r²SCAN ΔSCF on r²SCAN+rVV10 geometries run on fluorinated m-HfO₂(-111) at a coverage of 18.3 F atoms nm⁻², O atom (bonded to C and Al, and to Hf of the surface) of intact adsorbed AlMe2(OiPr), adsorbed at an areal density of 0.76/nm² (remark: its lab check passed, but had no case like this; the surface is metastable, as it has a lower form; a bond of the surface opens) finished: binding energy Eb of the oxygen 1s level with respect to the vacuum level of the surface without adsorbates (calibrated to one measured line) = 539.25 eV, O 1s chemical shift referenced to the substrate's own O 1s line = 1.41 eV, ΔBE_initial(O 1s) vs. substrate peak = 0.58 eV, O 1s core-level shift from the substrate line (final-state part only) = 0.83 eV
BEEF-vdW on rev-vdW-DF2 geometries run on clean titanium (0001) surface, ordered monolayer of the thiol C12H26S (R-SH → RS* + ½ H2, R = dodecyl), 5.39 × 10¹⁴ molecules/cm², 2 per cell (remark: not checked against measurements; r2SCAN+rVV10's magnetism here may be an artefact; without spin, though the layer may be magnetic) finished: ΔE_rxn per molecule (vs uncoated surface + gas, negative if favourable) = -2.99 eV
RPBE on rescaled r²SCAN geometries run on AuAl2 (Fm-3m), free-standing 1.73 nm thick (111) film, 15 atomic layers, both faces Al-terminated and cut 0.87 Å above the next Au layer (remark: not checked against measurements) finished: formation energy per atom relative to the parent bulk crystal at 0 K = 0.126 eV per atom, (E − E_bulk)/A at 0 K (A the nominal surface area) = 0.94 J/m²
optB88-vdW//rev-vdW-DF2 run on the reaction Al(CH3CH(CH2)CH3)3* → Al(CH3CH(CH2)CH3)2* + CH3CH(CH2)CH3* on Al/Sc-terminated Al3Sc(111) precovered with 2.0 acac per nm², 2.03 nm² cell, acac: acetylacetonate (remark: the same calculation in rev-vdW-DF2 missed its lab check on clean surfaces' barriers; the layer rearranges into a higher form than its reference, and a lower one may exist) finished: forward activation barrier from the adsorbed reactant = 0.38 eV, transition-state energy relative to the gas-phase reactant = -0.91 eV
r²SCAN-D4//ωB97X-D3(BJ) run on gas-phase oxidative addition Rh(EtCp) + HI → RhH(EtCp)I (remark: the same calculation in ωB97M-V missed its lab check on activation energies) finished: 298 K activation enthalpy for the triplet channel measured from the separated-reactant asymptote = -86.7 kJ mol⁻¹
harmonic transition-state theory on r²SCAN+rVV10//rev-vdW-DF2 run on elementary step CH₃NC(CH₃)NCH₂* + * → CH₃NC(CH₃)NCH* + H* on NiAl(100) with Al termination (remark: the same calculation in rev-vdW-DF2 missed its lab check on barriers) finished: 200 °C forward rate constant, log10(k/s⁻¹) = 2.1, 300 °C forward rate constant, log10(k/s⁻¹) = 3.9, 400 °C forward rate constant, log10(k/s⁻¹) = 5.2, log10 kb (s⁻¹ per site, unit coverages) at 300 °C = 6.4, reactive sticking coefficient at 300 °C (log10) = 0.0
HSE06 run on model 3 of an O vacancy near the interface of SiO₂ on polar 4H-SiC faces, 5.2 Å into amorphous SiO₂ from interface 2 (C face, (000-1), of 4H-SiC), site bonded to 2 Si (remark: one site in one model; a metastable level; this method missed its lab check; includes rebonding) finished: ΔQ (+1/0) = 13.4 amu^½ Å
PBEsol on r²SCAN geometries run on pristine W(100), one impact of a neutral 15 eV He atom, normal incidence, impact line 1.46 Å from one top W atom and 1.59 Å from another top W atom, slab at 0 K (remark: not checked against measurements; one trajectory, not a mean; too near zero to tell its sign) finished: total-energy difference, final state (relaxed slab, departed species at rest) minus initial state (undisturbed slab, free projectile) = -0.12 eV
harmonic transition-state theory on rev-vdW-DF2 run on surface reaction CH₃CH₂OH* → CH₂CH₂OH* + H* over Ru(0001) at a chd coverage of 1.9 per nm², 1.59 nm² cell, chd: 1,3-cyclohexadiene (remark: this method missed its lab check on clean surfaces' barriers; any barrier to entering the layer is left out) finished: log₁₀ of the reaction probability per gas-surface collision at 300 °C, without blocking by the layer = -4.5
PBEsol + harmonic transition-state theory on rescaled RPBE geometries and vibrations run on cubic Co (Fm-3m), interstitial helium diffusion, ferromagnetic phase (remark: not checked against measurements; most of the impurity would be trapped at vacancies, so a measured diffusivity would be lower) finished: log₁₀ D (D in m²/s) at 100 °C = -8.7, log₁₀ D (D in m²/s) at 400 °C = -7.6, log₁₀ D (D in m²/s) at 800 °C = -7.2, diffusion activation energy Q (from the slope of the Arrhenius plot at 400 °C) = 0.18 eV, log10 of the diffusion pre-exponential factor D0 (m²/s) at 400 °C = -6.3
optB88-vdW on rev-vdW-DF2 geometries run on clean nickel (111) surface, ordered monolayer of the thiol C6HF5S (R-SH → RS* + ½ H2, R = pentafluorophenyl), 3.21 × 10¹⁴ molecules/cm², 2 per cell (remark: not checked against measurements; uncertain by about 0.2 μB) finished: adsorption-induced change in the spin magnetic moment of the ferromagnetic slab = -0.7 μB per molecule
LAK on r²SCAN geometries run on amorphous In-Ga-Zn oxide (In:Ga:Zn = 2:1:1), O atom (bonded to 1 In, 1 Ga and 1 Zn; 2.93 Å from the defect) at an O vacancy with one H 2.3 Å away (charge -1; as H on metal; the missing O was bonded to 1 In and 2 Ga; the metals nearest to the vacant site are Ga at 1.7 Å, In at 1.7 Å, Ga at 2.2 Å, Zn at 3.2 Å and In at 3.2 Å) (remark: such values missed their lab check; a learned potential made the glass; it may ionize in a larger cell; metals trap two of the electrons, and in HSE06 such forms are almost never as stable as charge +1) finished: C_Q(¹⁷O) = 5.53 MHz
PBEsol ΔSCF on r²SCAN geometries run on metal-insulator-metal stack of monoclinic (001) HfO₂ with (111) TiN electrodes, O atom (bonded to 3 Hf at 2.05 to 2.11 Å; 2.5 Å from the defect's centre; 3.3 Å into the monoclinic HfO2(001) from the electrode's outer plane) at interstitial O (0.9 Å outside the electrode's outer plane) in a stack (remark: atoms' shifts narrowly missed their lab check; one small model of the interface) finished: change in the same atom's O 1s binding energy on introducing the defect = -0.07 eV, O 1s chemical shift due to initial-state effects, relative to the same atom in the defect-free system = -0.19 eV, core-hole screening contribution to the O 1s shift with respect to the same atom in the absence of the defect = 0.12 eV
LC-ωPBE-D3(BJ)/SMD//B3LYP-D4 run on the aqueous cleavage of the W-O bond of WO2(OH)-OWO2OH (a cluster model of WO3) by HF2⁻, 6 further explicit waters, etchant at 1 mol/L, a path on which the metal first binds the new group (remark: this method missed its lab check; the change with temperature is unreliable; the metal has fewer neighbors than in many solids, so may react far more easily than its film; the metal may hold too few waters; ωB97M-V's barriers on metals are below measured ones; forms with a further bridge, which can be much lower, were left out) finished: lg(k/s⁻¹) per bond from Eyring theory at 80 °C and c(etchant) = 1 mol/L = 5.1
HSE06 run on zinc-blende GaP, molybdenum replacing gallium (Mo_Ga), ground-state structure at each charge state q (remark: not checked against measurements) finished: ε(+/0) − Ev = 0.93 eV, rate of change with pressure of ET − EV for the (+1/0) level = -14 meV/GPa, d(EC − ET)/dp, +1/0 level = -6 meV/GPa
PBEsol run on Q³ α-cristobalite SiO₂(101) surface (4.9 SiOH nm⁻²), band of the rock of CH3 bonded to O (2 modes per cell) at the reacting site after the step O-H* + Hf(MeCp)2Me(OMe) → O-Hf(MeCp)Me(OMe)* + MeCpH, simulation cell of 1.6 nm² (remark: such values missed their lab check in r2SCAN+rVV10; the product may have lower forms) finished: ω_harm (intensity-weighted mean) = 1144 cm^-1
PBEsol on rescaled r²SCAN geometries run on Mo (Im-3m), cleavage through a sheet of Pd on Mo sites in the (100) plane, 2.52 Pd per nm² or 1 per 4 primitive cells of the plane, neutral cell, cut between atomic planes 1.58 Å apart (remark: not checked against measurements; may be of another magnetic state) finished: change in rigid work of separation per Pd atom relative to the pure crystal = -2.35 eV, peak cohesive stress in unrelaxed cleavage, approximated by the stress at r2SCAN's peak-stress opening = 37.3 GPa, peak traction change Δσ_max/σ_max,0 relative to the pure crystal (estimated at the r²SCAN peak opening) = -11.5 %
r²SCAN+rVV10 run on hydroxylated m-ZrO₂(-111) at a bridging OH coverage of 4.5 nm⁻², C atom (bonded to H, O and 2 C) of intact adsorbed AlMe2(OiPr), adsorbed at an areal density of 0.75/nm² (remark: a bond of the surface opens) finished: carbon–hydrogen bond length = 1.10 Å, carbon–oxygen bond length = 1.45 Å, bonded C–C distance = 1.52 Å, height above the topmost non-hydrogen atom of the adsorbate-free surface = 1.8 Å
PBEsol on rescaled r²SCAN geometries run on Cu (Fm-3m), free-standing 1.07 nm thick (100) film, 6 atomic layers, with 7.8 N atoms/nm² adsorbed in an ordered layer on the top face (remark: this method missed its lab check on elements' work functions) finished: mean work function φ (upper and lower surfaces) = 4.71 eV
rev-vdW-DF2 run on Cu(dmap)2 adsorbed on Al/Cu-terminated η2-CuAl(001) (axes b < c < a), dmap: 1-dimethylamino-2-propoxide finished: C-O bond length of the adsorbed species = 1.41 Å, length of the longest C-N bond within the adsorbed species = 1.50 Å, Cu-N bond length of the adsorbed species = 2.20 Å
rev-vdW-DF2 run on reaction C2H6* → 2 CH3* on Al/Cu-terminated θ-CuAl2(101) (remark: this method missed its lab check) finished: forward activation barrier from the adsorbed reactant = 2.43 eV, transition-state energy relative to the gas-phase reactant = 2.22 eV
HSE06 run on alpha-GaN, pair made of boron replacing gallium and beryllium replacing gallium (B_Ga–Be_Ga), charge 0, spin 1/2, about Cs symmetry, nucleus: B with 4 N at 1.60 to 1.67 Å, part of the defect, 1.6 Å from the atom with the most spin (remark: in a test radical the isotropic part was over 25% off the all-electron value) finished: smallest-magnitude principal value of the ¹¹B hyperfine tensor = -16.7 MHz, intermediate-magnitude principal value of A(¹¹B) = -24.2 MHz, boron-11 HFC principal value (largest in magnitude) = -25.3 MHz, core contribution to A_iso(¹¹B) = 2.23 MHz
LC-ωPBE-D3(BJ)/SMD//B3LYP-D4 run on the aqueous oxidation of the Si-Ge bond of Si(OH)3-Ge(SiH3)3 (a cluster model of SiGe) by H2O2, 3 further explicit waters, etchant at 1 mol/L, multistep oxidation (remark: this method missed its lab check; the change with temperature is unreliable; ωB97M-V's barriers for Ge and SiGe are far above those from measured etch rates) finished: lg(k/s⁻¹) per bond from Eyring theory at 80 °C and c(etchant) = 1 mol/L = -4.4
HSE06 on r²SCAN geometries run on amorphous In-Ga oxide (In:Ga = 2:1), O atom (bonded to 2 In and 1 Ga; 3.29 Å from the defect) at an O vacancy (charge 0; the missing O was bonded to 3 In; nearest metals In at 1.7 Å, In at 2.0 Å, In at 2.2 Å, In at 3.2 Å and In at 3.3 Å) (remark: such values missed their lab check; a learned potential made the glass) finished: C_Q(¹⁷O) = 5.61 MHz